Calculated properties

H interstitial in an amorphous In-Nb mixed oxide (In:Nb = 5:1 by moles of metal) (average over sites) was studied in HSE06 (relaxed in HSE06) (remark: a learned potential made the glass; probably too shallow; leaves out levels buried in the valence band, so may be too shallow), where its position of the filled H Kohn–Sham state relative to the CBM at charge -1 equals -2.41 eV. Within r2SCAN, H interstitial in 4:1:1 (In:Ga:Sn) amorphous In-Ga-Sn oxide (average over sites) (remark: a learned potential made the glass; probably too shallow; leaves out levels buried in the valence band, so may be too shallow) is found to have a position of the filled H Kohn–Sham state relative to the CBM at charge -1 of -0.81 eV. H_i in a-InGaSnZnO (In:Ga:Sn:Zn = 2:1:1:2) (averaged over 3 sites, each with 1 Ga neighbours) was studied in HSE06 (remark: a learned potential made the glass; probably too shallow; leaves out levels buried in the valence band), where its position of the filled H Kohn–Sham state relative to the CBM at charge -1 equals -2.01 eV.